First-principles data

Task: estimate the r²SCAN result for β-calcium pentafluoroaluminate.
Answer: distance to the next valence band 0.00 eV

Q: What does r2SCAN+rVV10 give for BaTi4Te8 (R-3m)?
A: The resistivity times mean free path along worst axis is 907 ×10⁻¹⁶ Ω m² and the spin polarisation of current is 32 %.

Q: What does HSE06 give for FeCdTl₂F₆ (#71)?
A: The sizes of the largest moments within atomic spheres (Fe) is 3.49 μB.

Task: estimate the r²SCAN result for TaNb10 (C2/m).
Answer: bulk modulus 177 GPa

Task: estimate the r2SCAN+U+rVV10 result for VLiNaBr₆ (#5).
Answer: electron mass (at 9° from c) 1.9 m_e, electron mass (at 9° from the normal to the bc plane) 2.9 m_e and electron mass (along b) 3.0 m_e

Task: estimate the r2SCAN+U result for Fe₁₆Ni₇ZnO₃₂ (#1).
Answer: electrons per atom (filled shells, O 2p) 5.2 and band centre from the valence band top (filled shells, O 2p) -3.45 eV

Task: estimate the HSE06 result for TlInF3 (I4/mmm).
Answer: calculated band gap 3.65 eV

Q: What does r²SCAN give for LaPdGa3 (I4mm)?
A: The states at the Fermi level per eV per atom of its element (La 5d) is 0.67, the states at the Fermi level per eV per atom of its element (La 4f) is 0.094, the states at the Fermi level per eV per atom of its element (Pd 4d) is 0.18, the states at the Fermi level per eV per atom of its element (Ga 4s) is 0.038 and the states at the Fermi level per eV per atom of its element (Ga 4p) is 0.30.

Task: estimate the r²SCAN result for Sc2Cr3Si4 (P21/c).
Answer: states at the Fermi level 0.19 per eV per atom

Q: What does r²SCAN give for Zn₂Pt₄Hf₃ (#12)?
A: The mean Bader charge (Hf) is 1.87 e, the mean Bader charge (Pt) is -1.47 e and the mean Bader charge (Zn) is 0.13 e.

Q: What does r²SCAN give for Pr3Cu3Sb4 (I-43d)?
A: The electrons per atom (filled shells, Pr 5d) is 2.3, the band centre from the valence band top (filled shells, Pr 5d) is -2.59 eV, the electrons per atom (filled shells, Cu 3d) is 9.7, the band centre from the valence band top (filled shells, Cu 3d) is -3.31 eV, the electrons per atom (filled shells, Sb 5s) is 1.6 and the band centre from the valence band top (filled shells, Sb 5s) is -9.37 eV.

Q: What does r²SCAN give for Ba2CaF8 (C2/m)?
A: The field gradient Vzz (Ba) is -10.2 ×10²¹ V/m², the field gradient's asymmetry (Ba) is 1, the quadrupole coupling size (Ba) is 58.2 MHz, the highest NQR line (Ba) is 33.5 MHz, the field gradient Vzz (Ca) is -3.57 ×10²¹ V/m² and the field gradient's asymmetry (Ca) is 0.32.

Task: estimate the r²SCAN result for IrNb₂Si₂ (#127).
Answer: calculated band gap 0.00 eV

Task: estimate the r²SCAN result for AlGa₃Ta₂ (#12).
Answer: permittivity at 633 nm (ε1) 7.4 and permittivity at 633 nm (ε2) 25

Task: estimate the r²SCAN result for AlPtRh (#62).
Answer: site moments (Rh) 0.21 μB and site moments (Pt) 0.07 μB

Task: estimate the r2SCAN+rVV10 result for C₄H₁₀CuN₂O₄ (#12).
Answer: mean Bader basin volume (N) 14.1 Å³, mean Bader basin volume (H) 4.2 Å³, mean Bader basin volume (Cu) 10.5 Å³, mean Bader basin volume (C) 6.5 Å³ and mean Bader basin volume (O) 16.1 Å³

Q: What does r²SCAN give for WNb₂Sc₃C₆ (#12)?
A: The interband ε2 (0.5 eV) is 15, the interband ε2 (0.75 eV) is 13, the interband ε2 (1 eV) is 11, the interband ε2 (1.25 eV) is 14, the interband ε2 (1.5 eV) is 19 and the interband ε2 (2 eV) is 17.

Q: What does r²SCAN give for ZrCoAl4 (Pmma)?
A: The colour CIELAB (L*) is 77, the colour CIELAB (a*) is 3, the colour CIELAB (b*) is 2 and the colour CIELAB (C*) is 4.

Task: estimate the r²SCAN result for Pd₃CoSc₄ (#123).
Answer: mean Bader basin volume (Sc) 10.9 Å³, mean Bader basin volume (Co) 21.6 Å³ and mean Bader basin volume (Pd) 24.5 Å³

Task: estimate the r²SCAN result for VAlCa₂O₆ (#12).
Answer: density 4.11 g/cm³

Q: What does r²SCAN give for Al₂RuLa₈ (#12)?
A: The absorption of a small sphere in water (400 to 700 nm) is 13 μm²/μm³ and the absorption of a small sphere in water (700 to 1350 nm) is 4.1 μm²/μm³.

Task: estimate the r²SCAN result for La6AgIn2 (P-62m) (remark: metallic, and in good metals electrons carry most of the heat).
Answer: bulk over shear modulus 2.22, longitudinal sound speed 2.94 km/s, transverse sound speed 1.56 km/s, mean sound speed 1.74 km/s, Debye temperature 162 K and minimum lattice thermal conductivity 0.33 W/(m K)

Q: What does r2SCAN+rVV10 give for TaMnS₄ (#31)?
A: The states at the Fermi level is 0.31 per eV per atom.

Q: What does r²SCAN give for ZnAu₄Sr₂Ge₃ (#115)?
A: The field gradient Vzz (Sr) is 1.13 ×10²¹ V/m², the field gradient's asymmetry (Sr) is 0.33, the quadrupole coupling size (Sr) is 8.30 MHz, the highest NQR line (Sr) is 1.37 MHz, the field gradient Vzz (Zn) is 0.96 ×10²¹ V/m² and the field gradient's asymmetry (Zn) is 0.00.